Computed values

Compound	System	Theory	Remark	Result
a free-standing (-101) film of 10 cation layers cut from monoclinic (P21/c) ZrO2	bare	one-shot HSE06 on r²SCAN+rVV10 orbitals and geometries	not checked against measurements; the k-mesh can miss a band edge	electron affinity measured from the bulk E$_{C}$ to the mean of the two surface vacuum levels 1.98 eV
a free-standing (100) film of 3 cation layers cut from monoclinic (P21/c) Hf0.5Zr0.5O2	Hf and Zr in alternate planes, bare	one-shot HSE06 on r²SCAN+rVV10 orbitals and geometries	not checked against measurements; it may have no barrier to the lower form; only metastable; the k-mesh can miss a band edge	electron affinity from the bulk band edge for the surface with the higher vacuum level 3.27 eV; depth of the bulk conduction band minimum below vacuum on the lower-vacuum-level side 2.11 eV